{"compound": "CaCuSnO4", "space_group": "I4mm", "method": "SevenNet-l3i5 (machine-learned potential)", "remark": "without LO-TO splitting", "maximum zone-center phonon frequency (no LO-TO splitting) [cm-1]": 650}
{"compound": "ZnHgSeTe", "space_group": "R3m", "system": "(10-10) biaxial strain, ε = -4.5%", "method": "Stillinger-Weber (force field)", "atomic volume [Å³/atom]": 26.6}
{"compound": "InGaAsSb", "space_group": "Pmm2", "system": "(001) biaxial strain, ε = +3%", "method": "PBEsol", "d_max from As to its first coordination shell [Å]": 2.671, "out-of-plane strain normal to (001) [%]": -3.165}
{"compound": "K3Cl2Br", "space_group": "Immm", "method": "PET-OMat-S+D3(BJ) (machine-learned potential)", "atomic volume [Å³/atom]": 32.3}
{"compound": "Li16Sb2N8O", "space_group": "R-3", "method": "PET-OMat-S (machine-learned potential)", "atomic volume [Å³/atom]": 9.9}
{"compound": "TiMo", "space_group": "Cmmm", "system": "+1% strain along the [010] axis, no transverse cell relaxation", "method": "SCAN", "DOS near EF (about ±0.2 eV) [states/eV per atom]": 1.145, "average Fermi velocity [10⁵ m/s]": 4.466}
{"compound": "YAgTi2O6", "space_group": "I-42m", "method": "PBE", "remark": "without LO-TO splitting", "maximum zone-center phonon frequency (no LO-TO splitting) [cm-1]": 772}
{"compound": "RuCoNi", "space_group": "P3m1", "method": "PET-OMat-S (machine-learned potential)", "atomic volume [Å³/atom]": 12.0}